Formula & Symmetry & System & Theory & Net spin on all the Ca atoms [electrons] & Net spin on all the Ga atoms [electrons] & Net spin on all the O atoms [electrons] & Net spin on all the Ti atoms [electrons] \\
\hline
beta-Ga2O3 & C2/m & Ca on Ga's site next to Ti on Ga's site, charge +1, spin 1/2, on the Ga site with 6 O at a mean 2.00 Å and the Ga site with 6 O at a mean 2.00 Å, about C1 symmetry & HSE06 & 0.00 & -0.01 & 1.02 & 0.00 \\